ordered Ge0.0625Si0.9375 (131) (P-1, triclinic), outermost layer GeSi15, subsurface GeSi15, from the bulk band edges; HSE06; electron affinity: 4.13 eV